{"compound": "ZrAu₂Ga", "space_group": "Fm-3m", "system": "(110) face, thickness t = 7.0 Å", "method": "SevenNet-0 (machine-learned potential)", "surface energy [J/m²]": 0.8}
{"compound": "Y₂BiO₂", "space_group": "I4/mmm", "method": "DFT (LDA)", "density of states within about 0.4 eV of the Fermi level [states/eV per atom]": 0.136}
{"compound": "Te₅S", "space_group": "P1", "method": "DFT (LDA)", "bulk modulus [GPa]": 35}
{"compound": "In₃AlP₂Sb₂", "space_group": "Pm", "method": "DFT-PBEsol", "density of states within about 0.4 eV of the Fermi level [states/eV per atom]": 0.029}
{"compound": "Pd4CuSn", "space_group": "C2/m", "method": "DFT-HSE06", "density of states within about 0.2 eV of the Fermi level [states/eV per atom]": 0.304}
{"compound": "Ta₃Mo₂", "space_group": "I4/mmm", "system": "molybdenum-site manganese (Mn_Mo), substitution level 1/10", "method": "DFT-r2SCAN", "density of states within about 0.4 eV of the Fermi level [states/eV per atom]": 0.822}
{"compound": "Ti₄Ir₃", "space_group": "P6₃/m", "system": "neutral interstitial carbon atom (Cᵢ), supercell of 28 atoms", "method": "DFT (LDA)", "density of states within about 0.4 eV of the Fermi level [states/eV per atom]": 0.756}
{"compound": "V6RhCu", "space_group": "Pm-3", "system": "neutral V-on-Cu antisite, 32-atom cell", "method": "DFT-PBEsol", "density of states within about 0.4 eV of the Fermi level [states/eV per atom]": 1.024}
{"compound": "C49 titanium disilicide", "space_group": "Cmcm", "system": "silicon-site silver (Ag_Si) (12-fold site), substitution level 1/20", "method": "r2SCAN-L", "remark": "doubtful: it includes the strain energy of another functional's geometry", "substitution energy [eV]": 1.2}
{"compound": "Sc₆Mn₃AlGa₂C₃", "space_group": "C2/m", "method": "MS-PBEl", "remark": "doubtful: it includes the strain energy of another functional's geometry", "energy of mixing from Sc2MnGaC and Sc2MnAlC in the P4/mmm structure [meV/atom]": 0.247}
{"compound": "H₈N₂ClF", "space_group": "F-43m", "method": "DFT-r2SCAN", "hole mass (harmonic mean over directions) [m_e]": 1.878}
{"compound": "Ni₂Si (dinickel silicide)", "space_group": "P-62m", "system": "(10-10) face, thickness t = 5.5 Å", "method": "DFT-HSE06", "remark": "doubtful: it includes the strain energy of another functional's geometry", "surface energy [J/m²]": 2.3}
{"compound": "W₃Ru", "space_group": "Pm-3n", "system": "tungsten-site zirconium (Zr_W), substitution level 1/24", "method": "DFT (LDA)", "remark": "doubtful: it includes the strain energy of another functional's geometry", "substitution energy [eV]": -0.2}
{"compound": "Zr₃Ti₃NbN₇", "space_group": "Cm", "method": "DFT-r2SCAN", "lattice constant a [Å]": 10.36, "lattice constant b [Å]": 3.129, "lattice constant c [Å]": 9.380}
{"compound": "InAl7As8", "space_group": "Pmm2", "system": "neutral As vacancy (site 2 of 6), 32-atom cell", "method": "B3PW91", "theoretical gap between filled and empty levels [eV]": 0.000, "largest spin moment on one atom [μB]": 0.061}
{"compound": "HfZrTa₂W₄C₈", "space_group": "P-1", "method": "DFT-PBEsol", "energy of formation [eV per atom]": -0.4}
{"compound": "SrY₂F₈", "space_group": "C2", "system": "(001) face, thickness t = 15.4 Å", "method": "HSE12", "theoretical smallest direct gap [eV]": 8.982}
{"compound": "Fe7Ir", "space_group": "I4/mmm", "method": "BEEF-vdW", "net moment [μB per atom]": 2.3}
{"compound": "CdCN₂ (cadmium cyanamide)", "space_group": "R-3m", "system": "(11-20) face, thickness t = 5.3 Å", "method": "r2SCAN+D3(BJ)", "theoretical smallest direct gap [eV]": 2.544}
{"compound": "LiAg₃Cl₄", "space_group": "I-42m", "method": "SOGGA", "energy of formation [eV per atom]": -0.7}
{"compound": "InAlSe₃", "space_group": "Cc", "system": "indium-site titanium (Ti_In), substitution level 1/6", "method": "r2SCAN+D3(BJ)", "net spin moment of the cell [μB]": 1, "largest spin moment on one atom [μB]": 0.840}
{"compound": "YCoC", "space_group": "P42/mmc", "system": "N substituting for C, 1 in 8", "method": "PET-OMat-S (machine-learned potential)", "substitution energy [eV]": -2.0}
{"compound": "SrRhAs", "space_group": "P2₁3", "system": "(001) face, thickness t = 9.7 Å", "method": "DFT-r2SCAN", "mean distance to the nearest neighbour [Å]": 2.557, "distance between the film's outermost nuclei [Å]": 8.137, "shortest distance between two atoms [Å]": 2.326}
{"compound": "Sr₂PdAl", "space_group": "R3m", "system": "(11-20) face, thickness t = 13.1 Å", "method": "HSE03", "remark": "doubtful: it includes the strain energy of another functional's geometry", "surface energy [J/m²]": 0.6}